Computed values

Within optB88-vdW//PBE0-D3(BJ), the gas-phase reaction Al(N(CH3)2)2(Me-amd) → AlH(N(CH3)2)(Me-amd) + CH3NCH2 (Me-amd: N,N'-dimethylacetamidinate) (remark: not checked against measurements) is found to have a reaction enthalpy Δ_rH at T = 298 K of 153.4 kJ/mol. Within rev-vdW-DF2, GeCl4 on the 0.25 ML hcp-O (2×2) precovered Ru(0001) surface (molecular adsorption, coverage 0.99 nm⁻²) (remark: not checked against measurements; at best metastable, as a reacted form is lower in r2SCAN+rVV10) is found to have an adsorbate binding energy E_b (more negative = stronger binding) of -0.78 eV. An O atom (bonded to C and Ti; accepting 2 H bonds from O; one of 4 alike) of intact adsorbed Ti(OiPr)4 on hydroxylated α-Al2O3(0001) surface with 15.3 bridging OH groups per nm² (coverage = 0.73/nm2) was studied in HSE06 ΔSCF on r2SCAN+rVV10 geometries (remark: its lab check passed, but had no case like this), where its binding energy E_b of the oxygen 1s level with respect to the vacuum level of the surface without adsorbates (calibrated to one measured line) equals 535.60 eV and its O 1s relative binding energy (substrate line set to zero) equals 1.44 eV. Within PBEsol + Landauer transport, interstitial C solute atom at the Σ27 asymmetric grain boundary of bcc Mo, (1 -4 1)/(-11 -4 5), 35.4° (position 50 in the MLIP stability order of 67 sites (most stable = 1), coverage of 0.79 solute atoms per nm²) (remark: the same calculation in r2SCAN missed its lab check on pure metals' clean boundaries) is found to have a solute contribution to the specific grain boundary resistance of 0.051 fΩ m², an area-specific resistance of 0.959 fΩ m², a mean electron reflection probability for incidence from the (1 -4 1) grain of 55.0 %, a mean electron reflection probability for incidence from the (-11 -4 5) grain of 54.4 % and a conductance per area from the Landauer formula of 0.5704 ×10¹⁵ S/m². the gas-phase formation of In(NH2NH)(CH3)2 and CH4 from In(CH3)3 and N2H4 by protonolysis was studied in transition-state theory with Eckart tunneling on r2SCAN-D4//ωB97X-D3(BJ) (remark: the same calculation in ωB97M-V missed its lab check on rates), where its log10 k at 100 °C (high-pressure limit, k in cm³ molecule⁻¹ s⁻¹) equals -20.5, its log10 k at 200 °C (high-pressure limit, k in cm³ molecule⁻¹ s⁻¹) equals -19.3, its log10 k at 300 °C (high-pressure limit, k in cm³ molecule⁻¹ s⁻¹) equals -18.4 and its log10 k at 400 °C (high-pressure limit, k in cm³ molecule⁻¹ s⁻¹) equals -17.7. Within r2SCAN+rVV10//rev-vdW-DF2, SiHCl adsorbed on Si-terminated tetragonal WSi2(112) (remark: the same calculation in rev-vdW-DF2 missed its lab check) is found to have an E_f [SiH4(g)/HCl(g)/H2(g) reference] of -1.64 eV. The (V_{Si}–Sn_{Si}) defect complex in c-Si (charge -1, spin 1/2, about C2h symmetry, nucleus: Si with 4 Si at 2.35 to 2.36 Å, 3.9 Å from the atom with the most spin, mean of 4 alike) was studied in DD-PBE0 on HSE06 geometries (remark: sensitive to the k-mesh), where its net spin within the atom's Voronoi cell equals 0.016 electrons. the gas-phase dissociative electron attachment e⁻ + MgCpBr → MgCp + Br⁻ was studied in r2SCAN-D4//ωB97X-D3(BJ) (remark: not checked against measurements), where its 0 K thermochemical limit for the reaction equals 0.93 eV. a shorted capacitor of tetragonal (P4mm) BaTiO3 (001) between TiN(001) electrodes (16 cation planes thick, ending in TiO2 below and BaO above, rock-salt TiN strained to fit the film, abrupt single-domain model) was studied in PBEsol with a finer k-mesh on r2SCAN+rVV10 geometries (remark: not checked against measurements; the electrode is strained by up to 6.1%), where its excess energy of the P↑ state over the P↓ state equals 0.84 J/m^2. Within r²SCAN, the (V_{N}–Sc_{Ga}) defect complex in wurtzite GaN (#186) (spin magnetic moments of 0 and 1 μB in charge states +3 and +2, respectively, metastable in charge state +2) (remark: the pair isn't bound at some charges; one charge would lose its carrier to a band) is found to have a configuration coordinate displacement ΔQ for the +3/+2 transition of 6.50 amu^½ Å and a maximum displacement of any atom between the q = +3 and q = +2 geometries of 0.80 Å. Within r2SCAN+rVV10, Cd adatom on free-standing graphene with a divacancy having 4 edge C atoms substituted by O (remark: not checked against measurements) is found to have an activation energy for penetration of the sheet from the site where it lands of 2.74 eV. The band of the rock of NH2 bonded to Si (mixed with the bend of OH bonded to Si; the lower in wavenumber of 2 such; one mode per cell) on a-Si2N2O surface (1.7 NH2 nm⁻², 3.4 OH nm⁻², 3.4 NH nm⁻²) (cell covering 1.2 square nanometres) was studied in PBEsol (remark: such values missed their lab check in r2SCAN+rVV10; one small patch, and a learned potential made the glass), where its ν̃_harm equals 833 1/cm. the reaction RuF2Cl(g) → RuFCl(g) + F(g) was studied in PBE0-D3(BJ)//ωB97X-D3(BJ) (remark: not checked against measurements), where its bond cleavage energy at 0 K equals 3.36 eV. YPd2Ge (#62) (r2SCAN-optimized geometry, lattice parameters a > b > c) was studied in r2SCAN + SOC + Boltzmann transport with a constant mean free path (remark: the same calculation in r2SCAN missed its lab check; so anisotropic that a polycrystal's value can lie far from the mean), where its Hall carrier concentration n_H at 295 K (from the magnitude of the mean R_H) equals 1.76 ×10²² cm⁻³ and its Hall mobility at 295 K normalized to a 1 nm mean free path equals 1.08 cm2/V·s. Within r2SCAN+rVV10, one Hf atom on free-standing monolayer 1H-MoS2 with one Mo vacancy (where it lands, in a periodic sheet of 80 atoms) is found to have a HOMO energy referenced to vacuum at the atom-bearing face of -6.06 eV and an absolute LUMO level on the vacuum scale, atom side of -5.77 eV. Within HISS, an O vacancy near where SiO2 meets the (11-20) face of 4H-SiC (4.9 Å from interface 1 in a-SiO2, coordinated by 2 Si) (remark: one site in one model; not converged with the cell's size; the same calculation in HSE06 missed its lab check) is found to have an E(+2/0) − E_V in terms of the 4H-SiC valence band edge of 1.81 eV. Within rev-vdW-DF2, the reaction SiH2I* → SiHI* + H* on Si/Ti-terminated C54-TiSi2(131) (axes a < b < c) (remark: this method missed its lab check; the barrier may be too low, as DFT didn't follow the whole path) is found to have an activation energy from the adsorbed reactant of 0.56 eV. Ge–Si bond breaking mediated by two HF in the SiGe model compound Ge(SiH3)(OH)2-SiH3 in water (3 additional explicit water molecules, 1 M preassociated etchant, direct pathway without adduct formation) was studied in B3LYP-D4/C-PCM (remark: this method missed its lab check; ωB97M-V's barriers for Ge and SiGe are far above those from measured etch rates), where its Gibbs free energy increase at 25 °C between the two points that define the ωB97M-V barrier equals 160.6 kJ/mol. TiCuGe (#62) (at the r2SCAN equilibrium geometry, lattice constants ordered b < a < c) was studied in r2SCAN + Boltzmann transport with a constant mean free path (remark: not checked against measurements), where its orbital magnetoresistance with the field perpendicular to the current (three-axis average, field × mean free path = 100 T nm) equals 1.8 %, its orbital magnetoresistance with the field perpendicular to the current (three-axis average, field × mean free path = 1000 T nm) equals 47 %, its longitudinal orbital magnetoresistance Δρ/ρ at Bℓ = 100 T nm, averaged over three axes equals 1.1 % and its longitudinal orbital magnetoresistance Δρ/ρ at Bℓ = 1000 T nm, averaged over three axes equals 27 %. Within ωB97X-D3(BJ), gaseous MoCl3I is found to have a magnitude of the dipole moment of 0.36 D. Zn+Hf co-substituted AlN in the zinc blende structure (cation site fractions: Zn 4.17%, Hf 4.17%) (unstressed, disorder represented by a single Al44Zn2Hf2N48 quasirandom cell) was studied in PBEsol (remark: not checked against measurements), where its relative energy (wurtzite phase = 0) equals 55.0 meV per formula unit. Within transition-state theory on ωB97M-V//r2SCAN+rVV10, the reaction [C4H10O3Si]H* + Hf(NMe2)4 → [C4H10O3Si]Hf(NMe2)3* + HNMe2 (Hf(NMe2)4 = tetrakis(dimethylamido)hafnium) at a full inhibitor layer of butyltrihydroxysilane (bound by Si(nBu)(OH)3 + NH2* → SiC4H11O3* + NH3; 3.4 per nm²), less one molecule per cell, on amorphous Si3N4 with surface densities of 4.3 NH2 and 4.3 NH per nm² (lateral cell area 1.16 nm², under 10 Pa of gas) (remark: not checked against measurements; an unconfirmed saddle; its edge-sharing tetrahedra may be unusually reactive; one patch of a glass that a learned potential made; the reference layer relaxed to a lower form; the slab has a lower form; with estimated vibrations) is found to have an Arrhenius activation energy at 250 °C, relative to the adsorbed state of 0.09 eV, a log10 of the rate constant from the adsorbed state in s⁻¹ at 250 °C of 8.6, a log10 of the backward rate constant (s⁻¹) at 250 °C of 5.8 and a log10 of the probability of reaction per gas-surface collision at 250 °C of 0.0. gaseous ZrH2Cl (name: chlorodihydridozirconium) was studied in ωB97X-D3(BJ) (remark: a structure keeps a stray imaginary mode), where its Hirshfeld atomic charge of Zr equals 0.60 e, its Hirshfeld charge per H atom equals -0.20 e, its Hirshfeld atomic charge of Cl equals -0.21 e, its Hirshfeld atomic spin population of zirconium equals 0.98, its Hirshfeld spin population on each H atom equals 0.00 and its Hirshfeld atomic spin population of chlorine equals 0.02. Within r2SCAN+rVV10 with HSE06 band edges, K_{B} in hexagonal BN (dopant-favourable growth limit, (Δμ_K, Δμ_B) = (0, -1.77) eV with respect to the elements) (remark: not checked against measurements) is found to have a formation energy (charge -2, Fermi level at VBM) of 12.89 eV. CaCu2Ge2 (#139) (monocrystalline with (110) top facet, current flow along [1-10], zero surface specularity) was studied in r2SCAN + a Boltzmann size-effect model (remark: not checked against measurements; its bulk resistivity comes from a calculation that missed its lab check), where its 295 K resistivity of a 5 nm-thick film equals 25.3 micro-ohm cm, its 295 K resistivity of a 10 nm-thick film equals 18.6 micro-ohm cm and its 295 K resistivity of a 20 nm-thick film equals 15.0 micro-ohm cm. the surface reaction CHCHCHC_ads → CCHCHC_ads + H_ads on single-crystal Ir(211) was studied in harmonic transition-state theory on rev-vdW-DF2 (remark: this method missed its lab check on barriers; the barrier may be far too high, as the path may not begin at the reactant's lowest pose), where its log10 k_f(200 °C) in s⁻¹ equals 8.1, its log10 k_f(300 °C) in s⁻¹ equals 9.0, its log10 k_f(400 °C) in s⁻¹ equals 9.7 and its log10 of the reverse rate coefficient in s⁻¹ per surface site at 300 °C, for unit coverages of the reacting species equals 7.1. Within CCSD(T)//ωB97X-D3(BJ), the gas-phase dissociative electron attachment e⁻ + Mo(NtBu)H → MoH + NtBu⁻ (remark: not checked against measurements; some of this molecule's thresholds have a large triples correction) is found to have a 0 K thermochemical limit for the reaction of 4.00 eV. Within ωB97M-V//ωB97X-D3(BJ), cleavage of free Ru(CO)(NH3)⁺ into Ru(NH3) and CO with the charge remaining on Ru(NH3) (remark: not checked against measurements; unsure, as CCSD(T) disagrees; a ground state's spin is unsure) is found to have a fragmentation energy at 0 K of 1.60 eV. Ga on Zn's site next to N on O's site in InGaZnO4 (P2/m) (with its cations ordered, in its lowest form at each charge) was studied in HSE06 (remark: the supercell may bias an open shell's anisotropy; not checked against measurements), where its hydrostatic strain-induced shift in formation energy for charge state q = +1 at ΔV/V = -1.5%, with E_F at the valence band maximum equals 46 meV, its hydrostatic strain-induced shift in formation energy for charge state q = +1 at ΔV/V = +1.5%, with E_F at the valence band maximum equals -46 meV, its change in defect formation energy at -2% biaxial strain in the (001) plane for charge state +1, with the Fermi level at the VBM equals -190 meV, its change in defect formation energy at +2% biaxial strain in the (001) plane for charge state +1, with the Fermi level at the VBM equals 183 meV, its ΔE_f (q = +1, E_F = E_VBM) at -1% strain under uniaxial stress along [100] equals -29 meV and its ΔE_f (q = +1, E_F = E_VBM) at +1% strain under uniaxial stress along [100] equals 29 meV. the gas-phase reaction Co(MeCp)(CO)2 → Co(CO)2 + MeCp was studied in a collision-limit estimate on ωB97M-V//PBE0-D3(BJ) (remark: not checked against measurements; unsure, as CCSD(T) disagrees), where its log10 of the upper limit to the high-pressure-limit rate constant (s⁻¹) at 200 °C equals -15.3, its log10 of the upper limit to the high-pressure-limit rate constant (s⁻¹) at 300 °C equals -9.2 and its log10 of the upper limit to the high-pressure-limit rate constant (s⁻¹) at 400 °C equals -4.9. Within r²SCAN, a Ga atom (bonded to 4 O; 3.34 Å from the defect) at an O vacancy (charge 0; the missing O was bonded to 2 In and 2 Zn; nearest metals In at 1.7 Å, Zn at 2.1 Å, In at 2.2 Å, Zn at 2.6 Å and Ga at 3.2 Å) in non-crystalline In–Ga–Zn oxide with [In]:[Ga]:[Zn] = 3:1:1 (remark: such values missed their lab check; a learned potential made the glass; the sign means little, as η is near 1) is found to have a ⁷¹Ga quadrupolar coupling constant C_Q of -15.8 MHz and a quadrupolar asymmetry of 0.97. a Si dangling bond (Si_3≡Si•) with added Cl near the HfO2/Si(001) interface (0.7 Å deep in Si, interface 2, bottom Si(001)/HfO2 interface) was studied in HSE06 (remark: one site in one model; the passivant also bonds to other atoms), where its net spin moment of the cell at charge 0 equals 0.00 μB, its shortest bond length of the Cl atom, to Si, charge state 0 equals 2.139 Å and its IAO-based partial atomic charge on Cl at total charge 0 equals -0.20 e.